amorphous form of InGaZnO4, O atom (bonded to 2 In and 1 Zn; 3.91 Å from the defect) at interstitial H (charge -1; as a hydroxyl; nearest metals Zn at 2.4 Å, Ga at 2.7 Å, In at 2.8 Å, In at 2.9 Å and Zn at 3.3 Å) by r2SCAN meta-GGA (remark: not checked against measurements; a learned potential made the glass; metals trap two of the electrons, and in HSE06 such forms are almost never as stable as charge +1; includes a lasting rearrangement of the glass; without the cell's charged background, about 0.2 eV higher per unit of positive charge; with the core hole its sign may differ) => O 1s binding energy shift in the initial-state approximation, relative to the O mean in the pristine film -0.08 eV, initial-state O 1s core-level binding energy shift relative to the same atom in the defect-free structure 0.20 eV
amorphous In-Ga-Zn oxide (In:Ga:Zn = 1:2:1), O atom (bonded to 1 Ga and 3 Zn; 3.99 Å from the defect) at an O vacancy (charge 0; the missing O was bonded to 1 In and 2 Ga; nearest metals Ga at 1.4 Å, In at 1.7 Å, Ga at 2.9 Å, Zn at 3.3 Å and Ga at 3.4 Å) by r2SCAN meta-GGA (remark: not checked against measurements; a learned potential made the glass; with the core hole its sign may differ) => O 1s binding energy shift in the initial-state approximation, relative to the O mean in the pristine film 0.08 eV, initial-state O 1s core-level binding energy shift relative to the same atom in the defect-free structure -0.08 eV
amorphous indium gallium zinc oxide with an atomic ratio of In:Ga:Zn = 1:4:1, O atom (neighbours Ga at 1.81 Å (which has 4 O), Ga at 1.85 Å (4 O), Zn at 1.99 Å (5 O)), non-defective cell, melt-quench realization 1 by r2SCAN meta-GGA (remark: not checked against measurements; a learned potential made the glass) => O 1s binding energy shift in the initial-state approximation, relative to the O mean in the pristine film 0.39 eV
amorphous In-Ga-Zn oxide (In:Ga:Zn = 10:1:1), O atom (bonded to 3 In and 1 Zn; 2.75 Å from the defect) at an O vacancy (charge +2; the missing O was bonded to 2 In and 1 Ga; nearest metals In at 2.0 Å, In at 2.2 Å, Ga at 2.3 Å, In at 3.6 Å and Zn at 3.8 Å) by r2SCAN meta-GGA (remark: not checked against measurements; a learned potential made the glass; includes a lasting rearrangement of the glass; without the cell's charged background, about 0.2 eV higher per unit of positive charge; with the core hole its sign may differ) => O 1s binding energy shift in the initial-state approximation, relative to the O mean in the pristine film 0.35 eV, initial-state O 1s core-level binding energy shift relative to the same atom in the defect-free structure 0.12 eV
In-Ga-O in the amorphous phase (In:Ga at. ratio 1:2), O atom (bonded to 1 In and 2 Ga; 2.87 Å from the defect) at an O vacancy holding two H (charge +2; as one H on metal and a hydroxyl; the missing O was bonded to 4 Ga; nearest metals Ga at 1.8 Å, Ga at 2.0 Å, Ga at 2.2 Å, Ga at 2.2 Å and Ga at 3.3 Å) by r2SCAN meta-GGA (remark: not checked against measurements; a learned potential made the glass; without the cell's charged background, about 0.2 eV higher per unit of positive charge; with the core hole its sign may differ) => O 1s binding energy shift in the initial-state approximation, relative to the O mean in the pristine film 0.91 eV, initial-state O 1s core-level binding energy shift relative to the same atom in the defect-free structure 0.30 eV
amorphous In-Ga-Zn oxide (In:Ga:Zn = 2:1:2), O atom (bonded to 1 In, 1 Ga and 2 Zn; 2.85 Å from the defect) at an O vacancy holding one H (charge +1; as H on metal; the missing O was bonded to 1 In, 1 Ga and 1 Zn; nearest metals Ga at 1.6 Å, Zn at 2.0 Å, In at 2.4 Å, Zn at 3.5 Å and Zn at 3.7 Å) by r2SCAN meta-GGA (remark: not checked against measurements; a learned potential made the glass; without the cell's charged background, about 0.2 eV higher per unit of positive charge; with the core hole its sign may differ) => O 1s binding energy shift in the initial-state approximation, relative to the O mean in the pristine film 0.49 eV, initial-state O 1s core-level binding energy shift relative to the same atom in the defect-free structure 0.14 eV
amorphous indium gallium zinc oxide with an atomic ratio of In:Ga:Zn = 5:1:3, O atom (bonded to 1 In and 2 Ga; 3.15 Å from the defect) at an O vacancy (charge +2; the missing O was bonded to 1 In, 1 Ga and 2 Zn; nearest metals Zn at 2.0 Å, Zn at 2.3 Å, In at 2.6 Å, Ga at 2.9 Å and Ga at 3.2 Å) by r2SCAN meta-GGA (remark: not checked against measurements; a learned potential made the glass; includes a lasting rearrangement of the glass; without the cell's charged background, about 0.2 eV higher per unit of positive charge; with the core hole its sign may differ) => O 1s binding energy shift in the initial-state approximation, relative to the O mean in the pristine film -0.12 eV, initial-state O 1s core-level binding energy shift relative to the same atom in the defect-free structure -0.16 eV
amorphous indium gallium zinc oxide with an atomic ratio of In:Ga:Zn = 4:1:1, O vacancy holding one H (charge +1) by r2SCAN meta-GGA (remark: not checked against measurements; a learned potential made the glass; without the cell's charged background, about 0.2 eV higher per unit of positive charge; with the core hole its sign may differ; some sites include a lasting rearrangement of the glass) => O 1s core-level shift ΔEB in the initial-state approximation, averaged over all O within 4 Å of the defect and referenced to those atoms without the defect (mean value for 12 sites) 0.16 eV, initial-state O 1s core-electron binding energy shift (ΔCEBE) from the same atoms in the defect-free host, averaged over O within 4 Å of the defect, minimum of 12 sites sampled 0.00 eV, initial-state O 1s core-electron binding energy shift (ΔCEBE) from the same atoms in the defect-free host, averaged over O within 4 Å of the defect, maximum of 12 sites sampled 0.27 eV
Ga-Zn-O in the amorphous phase (Ga:Zn at. ratio 5:1), O atom (bonded to 1 Ga and 2 Zn; 3.20 Å from the defect) at interstitial H (charge +1; as a hydroxyl; nearest metals Zn at 2.4 Å, Ga at 2.6 Å, Ga at 2.6 Å, Zn at 2.8 Å and Zn at 2.8 Å) by r2SCAN meta-GGA (remark: not checked against measurements; a learned potential made the glass; without the cell's charged background, about 0.2 eV higher per unit of positive charge; with the core hole its sign may differ) => O 1s binding energy shift in the initial-state approximation, relative to the O mean in the pristine film -0.38 eV, initial-state O 1s core-level binding energy shift relative to the same atom in the defect-free structure 0.23 eV
amorphous indium gallium zinc oxide with an atomic ratio of In:Ga:Zn = 2:2:1, O atom (bonded to 1 In and 2 Ga; 2.72 Å from the defect) at interstitial H (charge -1; as H on metal; nearest metals Zn at 1.7 Å, Ga at 1.7 Å, Ga at 3.1 Å, Ga at 3.4 Å and Zn at 3.5 Å) by r2SCAN meta-GGA (remark: not checked against measurements; a learned potential made the glass; usually not the lowest form at this charge; without the cell's charged background, about 0.2 eV higher per unit of positive charge; with the core hole its sign may differ) => O 1s binding energy shift in the initial-state approximation, relative to the O mean in the pristine film 0.34 eV, initial-state O 1s core-level binding energy shift relative to the same atom in the defect-free structure -0.12 eV
amorphous In-Ga-Zn oxide (In:Ga:Zn = 1:3:2), O atom (bonded to 1 In, 2 Ga and 1 Zn; 2.79 Å from the defect) at interstitial H (charge -1; as H on metal; nearest metals In at 1.8 Å, Ga at 2.7 Å, Ga at 2.7 Å, Zn at 2.8 Å and Zn at 2.9 Å) by r2SCAN meta-GGA (remark: not checked against measurements; a learned potential made the glass; usually not the lowest form at this charge; without the cell's charged background, about 0.2 eV higher per unit of positive charge; with the core hole its sign may differ) => O 1s binding energy shift in the initial-state approximation, relative to the O mean in the pristine film 0.35 eV, initial-state O 1s core-level binding energy shift relative to the same atom in the defect-free structure -0.27 eV
amorphous indium gallium zinc oxide with an atomic ratio of In:Ga:Zn = 4:2:3, O atom (bonded to 1 In, 2 Ga and 1 Zn; 3.42 Å from the defect) at an O vacancy (charge 0; the missing O was bonded to 2 In and 1 Ga; nearest metals Ga at 1.6 Å, In at 1.8 Å, In at 1.9 Å, In at 3.1 Å and Ga at 3.3 Å) by r2SCAN meta-GGA (remark: not checked against measurements; a learned potential made the glass; with the core hole its sign may differ) => O 1s binding energy shift in the initial-state approximation, relative to the O mean in the pristine film 0.13 eV, initial-state O 1s core-level binding energy shift relative to the same atom in the defect-free structure -0.02 eV